trigonal Sn2TiS3Te3 (P3m1, trigonal), on the lattice of Sn2ZrS3Te3 by SCAN => calculated band gap 0.0 eV
trigonal HfZrCu2Ga2 (P-3m1, trigonal) by r2SCAN => calculated band gap 0.0 eV
rhombohedral CdZn6Se7 (R3m, rhombohedral), -0.75% biaxial strain in the (0001) plane by HSE06 => calculated band gap 1.9 eV
hexagonal NbW3Se6Te2 (P-6m2, hexagonal), +0.8% uniaxial strain along [1-100] by HSE06+D3(BJ) => calculated band gap 0.0 eV
cubic IrRhZnGa (F-43m, cubic) by HSE06 => calculated band gap 0.0 eV
rhombohedral TiMoCN (R3m, rhombohedral), on the lattice of ZrMoCN by PBEsol => calculated band gap 0.0 eV
PtI2Br (C2/c), +2% biaxial strain in the (001) plane by TASK => calculated band gap 0.6 eV
triclinic As2S7 (P-1, triclinic), on the lattice of P2S7 by r2SCAN+D3(BJ) => calculated band gap 1.4 eV
tetragonal Sc2GaAlN4 (I-4, tetragonal), +1.5% uniaxial strain along [110] by DSH => calculated band gap 4.6 eV
hexagonal NbCo2 (P63/mmc, hexagonal), -0.8% biaxial strain in the (0001) plane by HSE06 => calculated band gap 0.0 eV; vs measured: unstrained NbCo2 (MgCu2 type, Fd-3m): band gap = 0 eV (a metal, no gap)
trigonal Ba3Au2Hg2Sb4 (P-3m1, trigonal) by HSE06 => calculated band gap 0.0 eV
SnNS3 (R-3), -2.4% uniaxial strain along [11-20] by r2SCAN+rVV10 => calculated band gap 0.0 eV
orthorhombic YSc2InN4 (Pmmm, orthorhombic) by HSE06 => calculated band gap 1.7 eV
CsBrF6 (R-3m), +1.5% uniaxial strain along [0001] by PBEsol+D3(BJ) => calculated band gap 4.1 eV
Ni4Pt5Cu (P4/mmm) by r2SCAN => calculated band gap 0.0 eV
rhombohedral MgPd4O8 (R-3m, rhombohedral), +1.2% shear strain between [11-20] and [1-100] by HSE06 (remark: doubtful) => calculated band gap 1.1 eV
hexagonal V2MoSe6 (P-6m2, hexagonal) by HSE06 => calculated band gap 0.4 eV
tetragonal WAs2 (I4/mcm, tetragonal) by PBEsol => calculated band gap 0.0 eV
TlNbOBr4 (C2) by B1WC => calculated band gap 1.9 eV
monoclinic Pt3Ni5Ge3Si5 (Cm, monoclinic), at 3 GPa by PBEsol => calculated band gap 0.0 eV
HgMg2Zn2SeTe4 (Cm) by optPBE-vdW => calculated band gap 0.3 eV
HgZn3S3Te (R3m), +0.8% biaxial strain in the (0001) plane by r2SCAN => calculated band gap 0.0 eV
orthorhombic Th4N2As2SO (C222, orthorhombic) by HSE06 => calculated band gap 1.0 eV
triclinic CH7Ga3O (P-1, triclinic), -3.6% biaxial strain in the (010) plane by PBEsol+D3(BJ) => calculated band gap 2.6 eV